{"formula": "scheelite-type ZrGeO₄", "case": "Re on the Ge site, site fraction 1/8", "xc": "PBE0", "calculated width of the largest electronic gap close to EF [eV]": 2.674, "calculated gap between the highest occupied and lowest unoccupied levels [eV]": 2.500, "total magnetic moment per cell [μB]": 1, "highest spin moment of any atom [μB]": 0.527}
{"formula": "CaCu₂Si", "sg": "R3̄m", "case": "(101̄0) surface, 5.9 Å thick film", "xc": "r2SCAN", "average DOS within approximately ±0.2 eV of the Fermi level [states/eV per atom]": 0.462}
{"formula": "BaAg₂Sb₂", "sg": "P4/nmm", "case": "(110) surface, 7.2 Å thick film", "xc": "optB88-vdW", "work function φ [eV]": 4.15}
{"formula": "ordered CdS₀.₆Te₀.₄", "sg": "Imm2", "case": "(100) surface, 8.6 Å thick film", "xc": "HISS", "remark": "doubtful: it includes the strain energy of another functional's geometry", "surface energy [J/m²]": 0.31}
{"formula": "Zr₆CoAs₂", "sg": "P31m", "case": "neutral vacant Zr site (13-fold site), 27-site supercell", "xc": "PBEsol", "average DOS within approximately ±0.4 eV of the Fermi level [states/eV per atom]": 0.898}
{"formula": "BiAt", "sg": "C2/m", "case": "Se substituting for Bi (3-fold site), 1 in 12", "xc": "SG4", "remark": "doubtful: it includes the strain energy of another functional's geometry", "ΔE_sub [eV]": -0.13}
{"formula": "VP₄", "sg": "C2/c", "case": "(001) surface, 10.8 Å thick film", "xc": "r2SCAN", "mean nearest-neighbour (NN) spacing [Å]": 2.214, "film thickness (nucleus to nucleus) [Å]": 9.235, "minimum interatomic distance [Å]": 2.183}
{"formula": "Ru3PtGa4", "sg": "R-3m", "case": "(10-10) surface, 6.1 Å film", "xc": "PBEsol", "work function φ [eV]": 4.66}
{"formula": "ZrGe₃O₈", "sg": "P2", "xc": "PBEsol", "bulk modulus B0 [GPa]": 217}
{"formula": "fergusonite LuNbO4", "sg": "C2/c", "case": "Br substituting for O (4-fold site), 1 in 16", "xc": "PBEsol", "total magnetic moment per cell [μB]": 1, "highest spin moment of any atom [μB]": 0.308}
{"formula": "L1₂-ordered Pt₃Ag", "case": "Lu on the Ag site, site fraction 1/8", "xc": "rev-vdW-DF2", "remark": "doubtful: it includes the strain energy of another functional's geometry", "ΔE_sub [eV]": -4.34}
{"formula": "Lu₃InO₆", "sg": "R3̄", "xc": "r2SCAN", "remark": "doubtful", "hole effective mass mh* harmonically averaged over directions [m0]": 2.663}
{"formula": "Ag2FeSnSe4", "sg": "Pmn21", "case": "V substituting for Sn, 1 in 4", "xc": "r2SCAN+rVV10", "calculated gap between the highest occupied and lowest unoccupied levels [eV]": 0.124}
{"formula": "Ca5Zn3", "sg": "Fmmm", "case": "Ni substituting for Zn (8-fold site), 1 in 12", "xc": "r2SCAN", "average DOS within approximately ±0.4 eV of the Fermi level [states/eV per atom]": 0.783}
{"formula": "Cs₄RhO₄", "sg": "C2/m", "case": "(010) surface, 13.2 Å thick film", "xc": "mBEEF", "remark": "doubtful: it includes the strain energy of another functional's geometry", "surface energy [J/m²]": 0.44}
{"formula": "ordered Mg₀.₇₅Zn₀.₂₅O", "sg": "P4/nmm", "case": "(100) surface, 7.5 Å thick film", "xc": "PBEsol", "surface energy [J/m²]": 2.14}